First-principles data

Mg2SnTa2O8 (space group C2/c)
functional: r2SCAN meta-GGA
average volume per atom: 12.5 Å^3/atom

PbNaCl3 (space group Cmcm)
functional: r²SCAN+rVV10
average volume per atom: 26.6 Å^3/atom

Sr2Au3 (space group Immm)
functional: r2SCAN meta-GGA
average volume per atom: 26.1 Å^3/atom

RhNbTe2 (space group P21/c)
functional: r²SCAN+rVV10
average volume per atom: 24.1 Å^3/atom

TiCo5Ga4 (space group P4/mmm)
functional: r2SCAN meta-GGA
average volume per atom: 12.0 Å^3/atom

Pd2CaSi (space group Pnma)
functional: r2SCAN meta-GGA
average volume per atom: 17.6 Å^3/atom

In2Cu2PdNiZr2 (space group P-4m2)
functional: r2SCAN meta-GGA
average volume per atom: 16.4 Å^3/atom

WNaKBr6 (space group P-31c)
functional: r²SCAN+U+rVV10
average volume per atom: 32.9 Å^3/atom

Li3NiIn2O6 (space group C2/m)
functional: r²SCAN+U
average volume per atom: 10.1 Å^3/atom

Co3CuKO8 (space group C2/m)
functional: r²SCAN+U
average volume per atom: 13.7 Å^3/atom

YAg3In2 (space group C2/m)
functional: r2SCAN meta-GGA
average volume per atom: 21.4 Å^3/atom

EuMgGa3 (space group I-4m2)
functional: r2SCAN meta-GGA
average volume per atom: 21.0 Å^3/atom

Li3FeV(PO4)2F2 (space group P-1)
functional: r²SCAN+U
average volume per atom: 10.4 Å^3/atom

IrRh3Sr2 (space group R-3m)
functional: r2SCAN meta-GGA
average volume per atom: 19.0 Å^3/atom

Zn2Ba6P (space group P21/c)
functional: r2SCAN meta-GGA
average volume per atom: 47.2 Å^3/atom

VNb3Ba4O12 (space group Im-3m)
functional: r²SCAN+U
average volume per atom: 13.7 Å^3/atom